Calculated properties

## RbInI4O12 in C2, +1% biaxial strain in the (001) plane, other dimensions held
PBEsol results
remark: doubtful
hole effective mass (harmonic mean over directions): 2.371 m0

## Li5PS in #123
MS2 results
V/N: 14 Å^3/atom

## VWIn in #156, at the lattice parameters of VWAl
PBEsol+DMFT results
largest screened d-shell local moment in the paramagnetic phase: 0.042 Bohr magnetons
largest instantaneous d-shell moment m_inst: 1.787 Bohr magnetons
mass enhancement m*/m: 1.159

## Zn2Hg2Se3S in Pm
r2SCAN results
hole effective mass (harmonic mean over directions): 0.157 m0
median photon energy of the optical transitions: 4.367 eV

## InVO4 (indium vanadate) in #88
GLLB-SC results
hole effective mass (harmonic mean over directions): 2.037 m0

## GaPbIO6 in P312
G0W0+BSE results
EB of the lowest-lying direct exciton: 0.528 eV
photon energy of the first optically allowed exciton resonance: 4.342 eV
index of refraction n at a wavelength of 589 nm accounting for electron-hole attraction: 2.009

## AgHBr2 in #140
SG4 results
hole effective mass (harmonic mean over directions): 1.290 m0

## Cd4Be3S6Se in #160
PET-OMat-S (machine-learned potential) results
E_f: -0.7 eV atom⁻¹

## CoNi5Si3 in I-4m2
LDA results
remark: doubtful: it includes the strain energy of another functional's geometry
E_f: -0.4 eV atom⁻¹

## Ti4InN2S in #187, (11-20) in-plane biaxial strain of -2.4%
r2SCAN results
strain along the (11-20) plane normal: 1.700 %

## Sc3GaAlSb5 in #44
PET-MAD-S 1.6 (machine-learned potential) results
isotropic shear modulus μ (Hill approximation): 13.28 GPa
Hill-averaged Young's modulus: 36.54 GPa
isotropic Poisson ratio (VRH): 0.375
polycrystalline P-wave velocity: 3.974 km s⁻¹
aggregate shear-wave velocity VS: 1.775 km s⁻¹
Debye characteristic temperature from elastic data: 185.7 K

## C16H4I4P4 in #2, under an applied pressure of 1.5 GPa
rVV10 results
calculated lowest direct bandgap: 1.132 eV

## Ta4ZrFe5 in #123, under an applied pressure of 6 GPa
PBEsol+DMFT results
largest screened d-shell local moment in the paramagnetic phase: 0.863 Bohr magnetons
largest instantaneous d-shell moment m_inst: 1.850 Bohr magnetons
mass enhancement m*/m: 2.013

## Cd6S2SeTe3 in #156
r2SCAN results
average electron effective mass: 0.11 m0

## ordered CdTe0.75Se0.25 in #215
PBEsol results
V/N: 32 Å^3/atom

## Hg2TlAlCl4 in #8
LMBJ results
hole effective mass (harmonic mean over directions): 0.212 m0